{"formula": "Ga4NiRh3Ca2", "sg": "P-4m2, #115", "case": "neutral rhodium antisite on the gallium site (RhGa) (site 3 of 3), simulation box of 30 atoms", "xc": "r²SCAN", "average outward breathing displacement of the defect's nearest neighbours [Å]": -0.036, "largest displacement magnitude among host-lattice atoms [Å]": 0.223}
{"formula": "YLa3Sb4", "sg": "Cmmm, #65", "case": "neutral missing yttrium atom (VY), simulation box of 32 atoms", "xc": "r²SCAN", "average outward breathing displacement of the defect's nearest neighbours [Å]": 0.122, "largest displacement magnitude among host-lattice atoms [Å]": 0.146}
{"formula": "AgCs2As", "sg": "Cmcm, #63", "case": "neutral missing cesium atom (VCs), simulation box of 32 atoms", "xc": "r²SCAN", "average outward breathing displacement of the defect's nearest neighbours [Å]": -0.064, "largest displacement magnitude among host-lattice atoms [Å]": 0.615}
{"formula": "NbRbAsO5Cl", "sg": "P4/nmm, #129", "case": "neutral missing oxygen atom (VO) (1-fold site), simulation box of 36 atoms", "xc": "r²SCAN", "average outward breathing displacement of the defect's nearest neighbours [Å]": 0.270, "largest displacement magnitude among host-lattice atoms [Å]": 0.270}
{"formula": "Ti3Fe4Ga", "sg": "P4/mmm", "case": "neutral Fe vacancy (14-fold site), 32-atom cell", "xc": "GGA-PBEsol", "average outward breathing displacement of the defect's nearest neighbours [Å]": -0.009, "largest displacement magnitude among host-lattice atoms [Å]": 0.044}
{"formula": "PtCo3Sc2", "sg": "P63/mmc, #194", "case": "neutral cobalt antisite on the platinum site (CoPt), simulation box of 36 atoms", "xc": "GGA-PBEsol", "average outward breathing displacement of the defect's nearest neighbours [Å]": -0.051, "largest displacement magnitude among host-lattice atoms [Å]": 0.077}
{"formula": "Na4LiI5", "sg": "R-3m", "case": "neutral I vacancy (site 2 of 3), 30-atom cell", "xc": "HSE", "average outward breathing displacement of the defect's nearest neighbours [Å]": -0.102, "largest displacement magnitude among host-lattice atoms [Å]": 0.104}
{"formula": "MoW3Ta3", "sg": "Cm, #8", "case": "neutral missing molybdenum atom (VMo), simulation box of 28 atoms", "xc": "r²SCAN", "remark": "doubtful: the result may have an error that comes from the set-up or the analysis", "average outward breathing displacement of the defect's nearest neighbours [Å]": -0.025}
{"formula": "MgCdZn4O6", "sg": "P3", "case": "neutral Cd-on-Zn antisite (site 2 of 2), 36-atom cell", "xc": "r²SCAN", "average outward breathing displacement of the defect's nearest neighbours [Å]": 0.180, "largest displacement magnitude among host-lattice atoms [Å]": 0.199}
{"formula": "Ni7Cr", "sg": "P4/mmm, #123", "case": "neutral missing chromium atom (VCr), simulation box of 32 atoms", "xc": "GGA-PBEsol", "remark": "doubtful", "average outward breathing displacement of the defect's nearest neighbours [Å]": -0.014, "largest displacement magnitude among host-lattice atoms [Å]": 0.019}
{"formula": "RaAg2SnS4", "sg": "I222", "case": "neutral Sn vacancy, 32-atom cell", "xc": "r²SCAN", "average outward breathing displacement of the defect's nearest neighbours [Å]": 0.009, "largest displacement magnitude among host-lattice atoms [Å]": 0.219}
{"formula": "Ga2ZnAuSr", "sg": "I-4m2, #119", "case": "neutral missing gallium atom (VGa), simulation box of 25 atoms", "xc": "r²SCAN", "average outward breathing displacement of the defect's nearest neighbours [Å]": -0.246, "largest displacement magnitude among host-lattice atoms [Å]": 0.353}
{"formula": "Pt14CrMo", "sg": "P4/mmm, #123", "case": "neutral chromium antisite on the platinum site (CrPt) (site 3 of 5), simulation box of 32 atoms", "xc": "r²SCAN", "average outward breathing displacement of the defect's nearest neighbours [Å]": -0.028, "largest displacement magnitude among host-lattice atoms [Å]": 0.069}
{"formula": "CuPt3Ca2As4", "sg": "P-4m2, #115", "case": "neutral copper antisite on the arsenic site (CuAs) (site 1 of 3), simulation box of 30 atoms", "xc": "r²SCAN", "average outward breathing displacement of the defect's nearest neighbours [Å]": 0.043, "largest displacement magnitude among host-lattice atoms [Å]": 0.146}
{"formula": "SnTi3C", "sg": "Cmcm, #63", "case": "neutral missing titanium atom (VTi) (15-fold site), simulation box of 30 atoms", "xc": "r²SCAN", "average outward breathing displacement of the defect's nearest neighbours [Å]": 0.037, "largest displacement magnitude among host-lattice atoms [Å]": 0.080}
{"formula": "Al4Ag3AuSr2", "sg": "P-4m2, #115", "case": "neutral missing aluminum atom (VAl) (site 1 of 3), simulation box of 30 atoms", "xc": "r²SCAN", "average outward breathing displacement of the defect's nearest neighbours [Å]": -0.018, "largest displacement magnitude among host-lattice atoms [Å]": 0.209}
{"formula": "ordered CdS0.375Se0.625", "sg": "P3m1, #156", "case": "neutral missing sulfur atom (VS) (site 3 of 3), simulation box of 48 atoms", "xc": "HSE", "average outward breathing displacement of the defect's nearest neighbours [Å]": -0.318, "largest displacement magnitude among host-lattice atoms [Å]": 0.778}
{"formula": "Mo3TiS5Se3", "sg": "Cm, #8", "case": "neutral selenium antisite on the sulfur site (SeS) (site 2 of 5), simulation box of 24 atoms", "xc": "r2SCAN+D3(BJ)", "average outward breathing displacement of the defect's nearest neighbours [Å]": 0.039, "largest displacement magnitude among host-lattice atoms [Å]": 0.042}
{"formula": "IrRhCuSi", "sg": "F-43m", "case": "neutral Rh-on-Si antisite, 32-atom cell", "xc": "r²SCAN", "average outward breathing displacement of the defect's nearest neighbours [Å]": 0.093, "largest displacement magnitude among host-lattice atoms [Å]": 0.096}
{"formula": "In4ScY2La", "sg": "R-3m, #166", "case": "neutral indium antisite on the yttrium site (InY), simulation box of 32 atoms", "xc": "r²SCAN", "remark": "doubtful: the result may have an error that comes from the set-up or the analysis", "average outward breathing displacement of the defect's nearest neighbours [Å]": -0.040}
{"formula": "BiAcK2Se4", "sg": "P2/m, #10", "case": "neutral missing bismuth atom (VBi), simulation box of 32 atoms", "xc": "r²SCAN", "average outward breathing displacement of the defect's nearest neighbours [Å]": 0.242, "largest displacement magnitude among host-lattice atoms [Å]": 0.282}
{"formula": "Y6As3TeS2", "sg": "C2/m, #12", "case": "neutral missing sulfur atom (VS), simulation box of 36 atoms", "xc": "r²SCAN", "average outward breathing displacement of the defect's nearest neighbours [Å]": 0.058, "largest displacement magnitude among host-lattice atoms [Å]": 0.082}
{"formula": "MgZr3N", "sg": "Pmmm", "case": "neutral N vacancy, 30-atom cell", "xc": "r²SCAN", "average outward breathing displacement of the defect's nearest neighbours [Å]": 0.000, "largest displacement magnitude among host-lattice atoms [Å]": 0.087}
{"formula": "Mn3CrMg2S8", "sg": "R-3m, #166", "case": "neutral chromium antisite on the magnesium site (CrMg), simulation box of 28 atoms", "xc": "GGA-PBEsol", "average outward breathing displacement of the defect's nearest neighbours [Å]": -0.106, "largest displacement magnitude among host-lattice atoms [Å]": 0.157}